DFT results

[DFT-r2SCAN] Zr₄Al₁₁Ge [Pmmm, no. 47]: absorption of a small sphere in water (400 to 700 nm) = 11 μm²/μm³, absorption of a small sphere in water (700 to 1350 nm) = 4.4 μm²/μm³